Calculated properties

According to PBEsol+D3(BJ), ZnHgSe2 (space group P-4m2) has a single-crystal elastic constant C33 of 89.33 GPa, a single-crystal elastic constant C44 of 23.46 GPa, a VRH Poisson's ratio of 0.400, a polycrystalline longitudinal elastic wave velocity vl of 3.659 km s⁻¹, an isotropic aggregate VS of 1.492 km s⁻¹ and a Debye temperature from elastic constants of 172.9 K.